Calculated properties

Crystal	Symmetry	Method	Result
Mn3TeO6	R3, no. 146	r²SCAN+U	energy above the convex hull of competing phases 31 meV atom⁻¹
MoFe3Au3ZnSn	P4mm, no. 99	DFT (r2SCAN)	energy above the convex hull of competing phases 71 meV atom⁻¹; cohesive energy 3.86 eV/atom; N(E_F) 0.48 per eV per atom
RaCdO2	I4/mcm	DFT (r2SCAN)	energy above the convex hull of competing phases 100 meV atom⁻¹
antiperovskite La3AlN	Pm-3m, no. 221	DFT (r2SCAN)	energy above the convex hull of competing phases -65 meV atom⁻¹; N(E_F) 0.46 per eV per atom